[1$\bar{1}$0]-axis Σ11 (332) symmetric tilt CSL boundary with magnesium solute atoms in body-centred cubic molybdenum, solute coverage of 1.07 nm⁻² / RPBE (remark: the same calculation in r2SCAN missed its lab check) / lowest segregation energy E$_{seg}$,min with respect to the most stable solute site in bulk Mo (negative if bound): -0.28 eV